{"formula": "monoclinic hafnium oxide", "sg": "P21/c, monoclinic", "case": "N_O-Zr_Hf, charge +2, spin 1/2, on the O site with 3 Hf at a mean 2.08 Å, about C1 symmetry, nucleus: O with 3 Hf at 2.05 to 2.11 Å, 2.69 Å from the atom with the most spin", "xc": "PBEsol on HSE06 geometries", "isotropic ¹⁷O hyperfine coupling a [MHz]": -8.18, "axial ¹⁷O hyperfine coupling b (A∥ = a + 2b) [MHz]": -6.67, "quadrupole coupling eQVzz/h of ¹⁷O [MHz]": -0.74, "net spin on the atom (in its Voronoi cell) [electrons]": 0.041}
{"formula": "aqueous-phase Zn–O bond scission by HF in the Zn(OH)(H2O)2–OSn(OH)3 cluster model of In-, Ga-, Zn- or Sn-based oxides (IGZO, ITO, etc.)", "case": "3 additional explicit H₂O, etchant at 1 mol L⁻¹, path starting with binding of the new group at the metal center", "xc": "ωB97M-V/C-PCM//B3LYP-D4", "remark": "this method missed its lab check; the metal has fewer neighbors than in many solids, so may react far more easily than its film; the metal may hold too few waters; ωB97M-V's barriers on metals are below measured ones; forms with a further bridge, which can be much lower, were left out", "Gibbs energy barrier at 25 °C (largest rise from the reactants or any minimum reached first) [kJ/mol]": 35.6, "log10 of the Eyring rate per bond in s⁻¹ (25 °C, 1 mol/L of etchant)": 6.6}
{"formula": "Al4Sb3As", "sg": "P-43m", "case": "Si on As's site, an ordered alloy", "xc": "r2SCAN+rVV10 with HSE06 band edges + a hydrogenic model with r2SCAN's band mass", "remark": "spin-orbit coupling matters here, and is left out; this method missed its lab check", "transition level above valence band (0/-1) [eV]": 0.06, "transition level below conduction band (0/-1) [eV]": 1.36}
{"formula": "(101) surface of α-cristobalite SiO2 with OCH3 at a coverage of 4.9 nm⁻²", "case": "surface O atom (bonded to H and Si; donating an H bond to Br; 1.3 Å below the adsorbate-free surface's top heavy atom) beside reacted HBr (split into CH3Br (with CH3 from the slab, with no bond to the surface) and H (on O)), surface coverage 0.61 nm⁻²", "xc": "HSE06 ΔSCF on r2SCAN+rVV10 geometries", "remark": "its lab check passed, but had no case like this; other products may be lower", "core-level O 1s binding energy (from the vacuum level of the adsorbate-free surface, calibrated to one measured line) [eV]": 537.13, "core-level O 1s binding-energy shift (relative to the substrate's own line) [eV]": 0.33}